Simulation summary

bare Ru(10-10), etch step O2(g) → 2 O (each on 2 Ru) (O2 breaking its O-O bond), 0.92 nm² cell | rev-vdW-DF2//r²SCAN+rVV10 (remark: not checked against measurements; its electronic state is in doubt; r2SCAN+rVV10's magnetism here may be an artefact) | adsorption energy before reaction (negative if bound) -2.80 eV | reaction energy (from the separated reactants to the product) -5.66 eV
the reaction HCOOH* → HCOO* + H* on Ir(111) precovered with 1.9 (MeCp) per nm², 1.61 nm² cell | RPBE//rev-vdW-DF2 (remark: not checked against measurements) | reaction energy (each species adsorbed separately) -0.47 eV
near-interface Si vacancy bearing 2 H atoms in the HfSiO4/Si(001) stack, interface 1 (HfSiO4 on the upper Si(001) face), 3.1 Å into the Si | TASK (remark: one site in one model; one charge is only metastable; the same calculation in HSE06 missed its lab check) | transition level above valence band of Si (+2/+1) -0.33 eV | transition level above valence band of Si (-1/-2) 1.40 eV
F-terminated m-ZrO2(-111) (18.0 F nm⁻²), reaction Zr* + F* + iPrOH(g) → Zr(OiPr)* + HF(g) at a top Zr atom (originally bonded to 6 F; already out on the surface, 6.4 Å from its lattice site), after surface restructuring, in a cell of 1.33 nm² | ωB97M-V//r²SCAN+rVV10 (remark: not checked against measurements; includes a rearrangement of the surface; the surface has many rebuilt forms, and lower ones may exist; the surface is metastable, as it has a lower form) | reaction energy of the ligand's uptake 0.00 eV
gas-phase reaction Hf(CH3)2Cp2 + Si(OH)3(Si(OH)3) → Hf(Si(OH)3)(CH3)2Cp + Si(OH)3(cyclo[CHCHCHCHCH]), second reactant: a molecular model of an oxygen vacancy, which is an Si-Si bond; surface modeled: silica | ωB97X-D3(BJ) (remark: the new group bends back onto the metal, which a surface may not allow) | Hf-Si distance (new bond in the first product) 2.68 Å | Hf-Si Mayer bond order (new bond in the first product) 0.78 | Hirshfeld charge on the Hf in the first product 0.55 e
indium zinc oxide (amorphous, 5 In per 1 Zn), O atom (bonded to 3 In and 1 Zn; 3.18 Å from the defect) at an O vacancy holding two H (charge 0; as two H on metals; the missing O was bonded to 3 In; nearest metals In at 1.8 Å, In at 2.3 Å, In at 2.4 Å, In at 3.1 Å and In at 3.3 Å) | r2SCAN meta-GGA (remark: not checked against measurements; a learned potential made the glass; with the core hole its sign may differ) | initial-state O 1s binding-energy shift (relative to its element's mean in the defect-free film) 0.70 eV | initial-state O 1s binding-energy shift (relative to the same atom without the defect) 0.16 eV
amorphous SiO2 on an amorphous InGaZnO4 substrate (structural model 2), Si atom (bonded to 1 H at 1.48 Å and 3 O at 1.62 to 1.64 Å; bonded to the added H; 0.8 Å into the amorphous SiO2 from the interface) at an O vacancy with added H (charge +1; 0.1 Å into the amorphous SiO2 from the interface) in a stack | r²SCAN ΔSCF on HSE06 geometries (remark: atoms' shifts narrowly missed their lab check; one small model of the interface; includes a wider rearrangement of the stack; the frozen core made Si's shifts 12% too large in test molecules) | core-level Si 2p binding-energy shift (relative to the same atom without the defect) -0.10 eV
amorphous In-Ga-Zn oxide (In:Ga:Zn = 1:4:1), O atom (bonded to 3 Ga; 3.38 Å from the defect) at interstitial H (charge -1; as H on metal; nearest metals Ga at 1.7 Å, Zn at 1.9 Å, Ga at 2.5 Å, Ga at 2.6 Å and Ga at 3.2 Å) | HSE06 on r²SCAN geometries (remark: such values missed their lab check; a learned potential made the glass; usually not the lowest form at this charge) | quadrupole coupling C_Q of ¹⁷O 5.60 MHz
wurtzite-structure Al0.75Sc0.25N containing 8.33 at.% calcium and 8.33 at.% hafnium relative to total cations, zero pressure, single Al28Sc12Hf4Ca4N48 SQS realization, uniform (no nucleation or domain walls) switching through the layered hexagonal structure | DFT-LDA (remark: not checked against measurements) | switching barrier 41.6 meV per formula unit | energy of the reversed state relative to the start, with the dopants left in place 9.2 meV per formula unit | spontaneous polarization (half the charge switched along c) 98.2 μC/cm²
polar orthorhombic (Pca21) ZrO2 with Y on 6.25% of the cation sites and V on 6.25% of the cation sites, stress-free, one quasi-random Zr28Y2V2O64 cell, uniform polarization reversal with oxygen crossing the cation planes, through Pbcm | DFT-LDA (remark: the same calculation in r2SCAN+rVV10 missed its lab check; real films switch at far lower fields) | intrinsic coercive field from the path's steepest slope (forward) 11.5 MV/cm | intrinsic coercive field from the path's steepest slope (backward) 10.7 MV/cm
bare (0001) surface of α-Al2O3, band of the antisymmetric Al-O stretch of O bonded to three Al and Mo (the higher in wavenumber of 2 such; one mode per cell) at the reacting site after the step MoF6 → MoF5* + F*, slab model with a cell area of 1.4 nm² | rev-vdW-DF2 (remark: such values missed their lab check in r2SCAN+rVV10; the product may have lower forms) | harmonic wavenumber 757 cm-1
a-InGaZnO4 (cooling rate 3 K/ps), O atom (of those within 4 Å) whose 1s level changes most at an O vacancy holding one H (charge +1) | r²SCAN ΔSCF (remark: not checked against measurements; a learned potential made the glass; without the cell's charged background, about 0.2 eV higher per unit of positive charge; some sites include a lasting rearrangement of the glass) | core-level O 1s binding-energy shift (relative to its element's mean in the defect-free film, mean over 24 sites) -0.04 eV | core-level O 1s binding-energy shift (relative to its element's mean in the defect-free film, lowest of 24 sites) -1.18 eV | core-level O 1s binding-energy shift (relative to its element's mean in the defect-free film, highest of 24 sites) 0.89 eV | core-level O 1s binding-energy shift (relative to its element's mean in the defect-free film, mean over the 4 sites where it's bonded to 1 In and 2 Ga) 0.35 eV | core-level O 1s binding-energy shift (relative to its element's mean in the defect-free film, mean over the 3 sites where it's bonded to 1 In, 1 Ga and 1 Zn) -0.27 eV